At the harmonic transition-state theory on rev-vdW-DF2 level, the reaction Mo((CH3)3CN)2(C2H5)Cl* → Mo((CH3)3CN)2(C2H4)Cl* + H* on Mo(110) (remark: this method missed its lab check on barriers) shows a log10 kb (s⁻¹ per site, unit coverages) at 300 °C of 2.6.
According to harmonic transition-state theory on RPBE//rev-vdW-DF2, the reaction SiH2OH* → SiH2* + OH* on Si-terminated hexagonal MoSi2(10-11) has a log10 kb (s⁻¹ per site, unit coverages) at 300 °C of 11.0.